First-principles data

Crystal, Symmetry, Case, Method, Remark, Specific surface energy [J/m²]
hexagonal WTiGe(10-10) surface, No. 189, 6.1 Å film, PBEsol, -, 2.4
FeCo4, C2/m, "(100) surface, 7.1 Å film", PBEsol, -, 2.9
monoclinic TiHfN2(010) surface, No. 12, 9.3 Å film, r2SCAN, doubtful: it includes the strain energy of another functional's geometry, 2.9
tetragonal RuCo(110) surface, No. 123, 3.6 Å film, PBE, doubtful: it includes the strain energy of another functional's geometry, 2.9
GaSb(110) surface, -, 13.0 Å film, PBEsol, -, 0.6
rhombohedral AlGaPSb(11-20) surface, No. 160, 4.1 Å film, SevenNet-l3i5 (machine-learned potential), -, 0.4
orthorhombic Ni2GeSi(100) surface, No. 31, 10.2 Å film, PBE, -, 1.6
rhombohedral Pb2STe(11-20) surface, No. 166, 4.4 Å film, WC, doubtful: it includes the strain energy of another functional's geometry, 0.3